DFT results

- reaction [B(OH)3] + H3PO4 ⇌ [B(H2PO4)(OH)2] + H2O in aqueous solution, ligand, in any protonation state: phosphate: PBE0-D3(BJ)/SMD//B3LYP-D4 with no outer waters (remark: not checked against measurements, and ωB97M-V/SMD's mean absolute error on binding constants is 8.1 log units) log K value for the reaction at 25 °C -2.6
- gas-phase dissociation TiCp(OMe) → Ti(OMe) + Cp: ωB97M-V//ωB97X-D3(BJ) (remark: not checked against measurements; a ground state's spin is unsure) energy required to break the bond at T = 0 K 4.57 eV
- amorphous organosilicate dielectric (SiCOH) averaging 0.33 methyl groups per silicon atom (simulated as Si30C10O55H30), one triplet O2 molecule, most stable location in one simulation box, center-to-nearest-atom distance in undisturbed glass: 2.71 Å, shortest contact: O···H 2.76 Å: r2SCAN+rVV10 (remark: not checked against measurements; the glass is a bond-switching model; the search can miss sites where the gas takes an electron or reacts) incorporation energy E_inc (free-gas reference, negative means bound) -0.26 eV, vibrational zero-point contribution to the solution energy E_sol 0.02 eV
- first transition state in the aqueous cleavage of the Si-H bond of Si(OH)-H on an edge of a ten-atom cage cut from silicon and capped with H, as on a (100) face (a cluster model of silicon) by OH⁻, 3 further explicit waters, etchant at 1 mol/L, associative path; at this point: Si-O forms: ωB97M-V/SMD//B3LYP-D4 WBI(Si–H_leaving) 0.83, IAO atomic charge at the Si centre 0.76 e, q_IAO(leaving H) -0.22 e, WBI(Si–O, forming) 0.15
- PdIn [Pm-3m]: r²SCAN (remark: not checked against measurements) area fraction of open FS sheets 86 %, relative Fermi surface area of closed hole-like pockets 14 %
- perovskite SrTiO3 with 1 Hf for Ti in 4 formula units, (110) film at -2% biaxial strain, space group P1: PBEsol (remark: not checked against measurements; for one orientation of the dopants) wavenumber of the lowest-lying optic mode at the Brillouin-zone centre (20-atom cell, no LO–TO splitting) 51 cm^-1, highest Γ-point optical phonon frequency (20-atom cell, without LO-TO splitting) 864 cm^-1
- amorphous TiO2 with 4.1 OH per nm², reaction [C6H6N]* + Ru(tmm)(CO)3 → [C6H6N]Ru(tmm)(CO)2* + CO (Ru(tmm)(CO)3 = tricarbonyl(trimethylenemethane)ruthenium) at a full inhibitor layer of aniline (bound by aniline + OH* → C6H6N* + H2O; 2.7 per nm²), 1.46 nm² cell: rev-vdW-DF2//r2SCAN+rVV10 (remark: not checked against measurements; one patch of a glass that a learned potential made; the separated products may be too high) energy of the separated products relative to the separated reactants 0.42 eV
- β-Si3N4(0001) with 6.0 OH and 6.0 NH per nm², reaction O-H* + SiMe3(NMe2) → O-SiMe3* + HNMe2 (first ligand exchange), 1.50 nm² cell: rev-vdW-DF2//r2SCAN+rVV10 (remark: not checked against measurements) adsorption energy before reaction (negative if bound) -0.90 eV, overall reaction energy, from separated reactants to separated products -0.84 eV, ΔE_rxn from the separated reactants to the separated products, at the most favourable site found -0.94 eV, reaction energy from separated reactants to adsorbed products, before desorption -1.73 eV, desorption energy of the gas-phase product 0.90 eV